Computed values

## the reaction Ru(C6H6)(chd)* → Ru(chd)* + C6H6* on Ru(10-15) precovered with 5.9 O per nm², 1.69 nm² cell, chd: 1,3-cyclohexadiene
rev-vdW-DF2 results
remark: the layer rearranges into a higher form than its reference, and a lower one may exist; the search may have missed a lower arrangement of the layer
length of the breaking Ru-C bond in the transition state: 2.88 Å
ν‡ (magnitude of the imaginary frequency, fixed slab): 61 cm-1
net charge on the adsorbate at the saddle point (Bader partitioning): -0.04 e
ZPVE correction to the forward barrier height: -0.01 eV